{"formula": "hydroxylated monoclinic HfO2(-111) slab carrying 2.3 terminal OH groups, 2.3 bridging OH groups and 2.3 H2O molecules per square nanometer of surface", "case": "C atom (in C8H25N4Sn; bonded to 3 H and N; C-N 1.47 Å; one of 2 alike) of reacted Sn(NMe2)4 (turned into C8H25N4Sn (with H from the slab, on Hf and O)), 0.76 nm⁻² coverage", "xc": "r2SCAN on r2SCAN+rVV10 geometries", "remark": "other products may be lower", "Bader charge of C (ground state) [e]": 0.35, "Bader charge of C (with the core hole, counting its charge) [e]": -0.79, "adsorbate's gain of Bader electrons with the core hole (which overstates the charge transfer)": 0.09}